First-principles data

Calculations on tetragonal AuFe2MnN [P4/mmm] with r2SCAN (remark: metallic, and in good metals electrons carry most of the heat) yield a ratio of bulk modulus to shear modulus of 3.25, a longitudinal sound velocity v_L of 5.02 km/s, a shear sound velocity of 2.34 km/s, an average sound speed v_avg of 2.64 km/s, a Debye temperature of 342 K and a minimum lattice thermal conductivity of 1.0 W/m-K.